According to r2SCAN+rVV10, In₂CaRb₂Cs₂As₄ (Pccm) has a mean atomic volume of 36.0 Å3/atom.

According to r2SCAN+D4, Nb2S5 (P321) has a mean atomic volume of 31.5 Å3/atom.

According to r²SCAN, Pt₅SrSi (P4/mmm) has a mean atomic volume of 17.1 Å3/atom.

At the rev-vdW-DF2 level, Bi2TeS2 (R-3m) shows a mean atomic volume of 28.9 Å3/atom.

At the r2SCAN+rVV10 level, VSbO₄ (P2₁/c) shows a mean atomic volume of 15.1 Å3/atom.

According to r²SCAN, SnCuK₃Si₃ (Pmn2₁) has a mean atomic volume of 30.4 Å3/atom.

At the r2SCANh level, WNb₇IrTi₇La₈O₄₈ (P1) shows a mean atomic volume of 12.6 Å3/atom.

At the vdW-DF-cx level, CsSi3BP4 (Pbcm) shows a mean atomic volume of 23.0 Å3/atom.